Na2Ti3Cl8 (R3m) by WC (remark: doubtful: it includes the strain energy of another functional's geometry) => heat of formation -1.6 eV/atom
Mg4SnSeTe4 (R3m, #160) by PET-OMAD-S (machine-learned potential) => elastic stiffness c44 35.87 GPa
MgO (F-43m, #216) by WC => calculated min. direct gap 3.494 eV [experiment: MgO (rock-salt, Fm-3m): band gap = 7.8 eV (approximate)]
WReO6, 2D sheet, strained +1.2% along both in-plane axes by PBE (remark: without LO-TO splitting) => highest-frequency Γ mode without LO–TO splitting 1035 cm-1
GaB4P5 (Cm, #8) by PBE => heat of formation -0.3 eV/atom
Sr2LaNbO6 (Amm2, #38) by PBE => heat of formation -3.0 eV/atom
RuRhPtNi (Pmmm, #47) by SevenNet-0 (machine-learned potential) => heat of formation 0.0 eV/atom
CoNiSi4 (P4/mmm), +2% biaxial strain in the (001) plane by PBE => mean density of states in a window of roughly ±0.2 eV centred on EF 0.175 states/eV per atom